trigonal ordered In$_{0.25}$Ga$_{0.375}$Al$_{0.375}$As [P3m1, #156] (P3m1 ordered phase, 30% dissimilar pairs) was studied in PBEsol, where its total energy minus that of the P3m1 configuration in which 20% of pairs are unlike equals 0.031 meV atom⁻¹.
Within r2SCAN, trigonal Ga$_4$NP$_2$As [P3m1, #156] (P3m1 ordered phase, 10% dissimilar pairs) is found to have a total energy minus that of the P3m1 configuration in which 20% of pairs are unlike of -1.055 meV atom⁻¹.
trigonal WTiSi$_2$C$_4$ [P3m1, #156] (P3m1 ordered phase, 30% dissimilar pairs) was studied in WC (remark: doubtful: it includes the strain energy of another functional's geometry), where its total energy minus that of the P3m1 configuration in which 20% of pairs are unlike equals 33.25 meV atom⁻¹.
Mg2CdZnS4 [P3m1] (P3m1 order with 10% unlike pairs) was studied in SCAN+rVV10 (remark: doubtful: it includes the strain energy of another functional's geometry), where its total energy minus that of the P3m1 configuration in which 20% of pairs are unlike equals -0.002 meV atom⁻¹.
Within HSE06, trigonal Ta$_2$TiSi$_2$C$_5$ [P3m1, #156] (P3m1 ordered phase, 30% dissimilar pairs) (remark: doubtful: it includes the strain energy of another functional's geometry) is found to have a total energy minus that of the P3m1 configuration in which 20% of pairs are unlike of 18.32 meV atom⁻¹.
Within HSE06, trigonal Hf$_2$TiSiC$_4$ [P3m1, #156] (P3m1 ordered phase, 30% dissimilar pairs) is found to have a total energy minus that of the P3m1 configuration in which 20% of pairs are unlike of -17.41 meV atom⁻¹.
Within SevenNet-0 (machine-learned potential), trigonal Hf$_2$ZrSiC$_4$ [P3m1, #156] (P3m1 ordered phase, 10% dissimilar pairs) is found to have a total energy minus that of the P3m1 configuration in which 20% of pairs are unlike of 3.278 meV atom⁻¹.
trigonal Y$_2$H$_2$BrI$_3$ [P-3m1, #164] (P-3m1 ordered phase, 20% dissimilar pairs) was studied in HSE06+D3, where its total energy minus that of the P3m1 configuration in which 20% of pairs are unlike equals 0.075 meV atom⁻¹.
Within HSE06, trigonal NbMo$_2$SiC$_4$ [P3m1, #156] (P3m1 ordered phase, 10% dissimilar pairs) (remark: doubtful: it includes the strain energy of another functional's geometry) is found to have a total energy minus that of the P3m1 configuration in which 20% of pairs are unlike of 10.98 meV atom⁻¹.